Al3Rh4Y (#166); DFT-r2SCAN; plasma frequency 3.92 eV; vF,rms 5.94 ×10⁵ m/s; ρλ 21.3 ×10⁻¹⁶ Ω m²; lowest plasma frequency ωp 2.68 eV; maximum plasma frequency 4.41 eV; product of bulk resistivity and mean free path (ρ0λ) along the optimal axis 16.9 ×10⁻¹⁶ Ω m²
GaPt6Sn (#121); DFT-r2SCAN; plasma frequency 2.89 eV; vF,rms 3.14 ×10⁵ m/s; ρλ 19.3 ×10⁻¹⁶ Ω m²; lowest plasma frequency ωp 2.88 eV; maximum plasma frequency 2.89 eV; product of bulk resistivity and mean free path (ρ0λ) along the optimal axis 19.1 ×10⁻¹⁶ Ω m²
MgTi2Pt4Zn (R-3m); DFT-r2SCAN; plasma frequency 5.15 eV; vF,rms 5.00 ×10⁵ m/s; ρλ 9.48 ×10⁻¹⁶ Ω m²; lowest plasma frequency ωp 5.12 eV; maximum plasma frequency 5.17 eV; product of bulk resistivity and mean free path (ρ0λ) along the optimal axis 9.43 ×10⁻¹⁶ Ω m²
Ag2Cs3F9In (#164); DFT-r2SCAN; plasma frequency 0.76 eV; vF,rms 1.51 ×10⁵ m/s; ρλ 139 ×10⁻¹⁶ Ω m²; lowest plasma frequency ωp 0.52 eV; maximum plasma frequency 0.85 eV; product of bulk resistivity and mean free path (ρ0λ) along the optimal axis 115 ×10⁻¹⁶ Ω m²